Computed values

At the DFT-r2SCAN level, the (10-12) surface of ErHg2 (P6/mmm) shows a vacuum work function of 3.45 eV.
At the DFT-r2SCAN level, MgBa4Sb3O12 (Im-3m, cubic) shows a volume per atom of 14.1 Å³ per atom.
According to r2SCAN+U, CdV2O6 (Pbcn) has a modulus of rigidity of 48 GPa and a modulus of elasticity in tension of 129 GPa.
At the r2SCAN+rVV10 level, Mg5OS4 (R-3m, rhombohedral) shows a net magnetic moment μ of 0.00 μB/atom.
At the DFT-r2SCAN level, AuCs2 (Pbcn, orthorhombic) (wavelength: 1550, thickness: 10) shows a lowest principal plasma energy of 0.95 eV, an intermediate-to-maximum principal plasma frequency ratio of 0.80, an energy width ΔE of the transparent range above the lowest plasmon resonance of 0.00 eV, a reflectance at 1550 nm of 39 %, a localised surface plasmon Q factor (−ε_1/ε_2) for 1550 nm light of 0.02 and a CIELAB L* of 46.
At the DFT-HSE06 level, Al2Ga2CaAs4 (P-3m1, trigonal) shows a theoretical energy band gap of 0.66 eV.
At the DFT-r2SCAN level, In2Au3La (P6_3/mmc, hexagonal) shows a ⟨ε_2^inter⟩ (λ = 800–2500 nm) of 51.2, a ⟨σ_abs⟩/V over the 700–1350 nm band for a small sphere in H₂O of 3.2 μm² per μm³ and a ⟨σ_abs⟩/V over the 400–700 nm band for a small sphere in H₂O of 13.5 μm² per μm³.
At the DFT-r2SCAN level, WMoSe4 (P-6m2) (carriers: electrons, per-atom: 0.05) shows a T_c at 0.05 e/atom electron doping (r2SCAN) of 1.0 K, a r2SCAN superconducting transition temperature from anisotropic theory with 0.05 added electrons per atom of 1.0 K, a r2SCAN λ_ep at 0.05 e⁻/atom doping of 0.43 and an ω_log (r2SCAN, electron doping of 0.05 e/atom) of 14.9 meV.